Computed values

Task: estimate the PBE0-D3(BJ)//ωB97X-D3(BJ) result for the gas-phase dissociative ionization e⁻ + C6H5I → C6H4I (SMILES Ic1[c]cccc1) + H⁺ + 2 e⁻ (parent molecule: iodobenzene).
Answer: thermodynamic energy threshold E_thr at 0 K 18.31 eV

Task: estimate the CCSD(T)//ωB97X-D3(BJ) result for electron-impact ion-pair formation from gas-phase NbF₅ giving NbF₄⁺ and F⁻ (remark: not checked against measurements).
Answer: thermodynamic energy threshold E_thr at 0 K 10.18 eV